{"compound": "amorphous InGaZnO4 (cooled at 3 K/ps)", "system": "In atom (with a share of the trapped electrons; neighbours O at 2.10, 2.25, 2.42 and 2.45 Å; nearest metal Ga at 2.66 Å; 3.48 Å from the defect) at interstitial H (charge -1; as a hydroxyl; nearest metals Ga at 2.4 Å, Zn at 2.5 Å, Zn at 2.9 Å, Zn at 2.9 Å and Ga at 3.1 Å)", "method": "DFT-r2SCAN", "remark": "a learned potential made the glass; metals trap two of the electrons, and in HSE06 such forms are almost never as stable as charge +1", "gain of s electrons in the atom's sphere (relative to the same atom without the defect)": 0.17}